Task: estimate the r²SCAN+U result for Cs2I6Mn in Fm-3m, No. 225.
Answer: density 4.69 g cm⁻³ and Fermi-level density of states 0.554 per eV per atom

Q: What does r²SCAN give for PaRb2Se6Ta in P-6m2, No. 187?
A: The density is 5.57 g cm⁻³, the ΔE vs. competing phases is 47 meV atom⁻¹, the atomisation energy per atom is 4.42 eV atom⁻¹ and the Fermi-level density of states is 0.07 per eV per atom.